DFT results

When Ga2TeS4 [C2/m] is calculated with vdW-DF2 (remark: without LO-TO splitting), the ω_max(Γ) is 360 cm⁻¹.
When intermetallic AlLaSn [P4/nmm] is calculated with GGA-PBEsol, the calculated energy band gap is 0.00 eV.
When intermetallic Y2PdAg [P4/mmm] (+2% (110) biaxial strain) is calculated with LDA (remark: doubtful), the average v_F is 4.615 10⁵ m/s and the energy relative to the unstrained structure is 6.605 meV atom⁻¹.
We ran r²SCAN on FeC2N2S2 [C2/m] (-0.75% uniaxial strain along [100]) (remark: not the ground state) and found that its magnetic moment is 0.57 μB per atom.
We ran r²SCAN on the barium gold phosphide Ba2AuP [R3m] and found that its minimum optical phonon frequency ω_min at the Γ point (imaginary modes negative) is 49.94 cm⁻¹, its average lattice thermal conductivity at 300 K is 1.022 W/(m K), its lattice thermal conductivity perpendicular to the c axis at 300 K is 1.135 W/(m K), its c-axis component of the lattice thermal conductivity tensor at 300 K is 0.796 W/(m K) and its isotopically pure lattice thermal conductivity κ_pure at 300 K, averaged over x, y and z is 1.023 W/(m K).
We ran GGA-PBEsol on Sc2S2Se [Immm] (ε_[001] = -1%, uniaxial) and found that its average volume per atom is 21.8 Å^3/atom.
When intermetallic Nb2Pt [I4/mcm] (fixed Nb2Co cell) is calculated with r2SCAN+rVV10, the DOS near E_F (about ±0.2 eV) is 0.872 states/eV per atom.
We ran AM05 on the zirconium titanium vanadium nitride ZrTiV2N2 [Pm] and found that its DOS near E_F (about ±0.2 eV) is 0.561 states/eV per atom.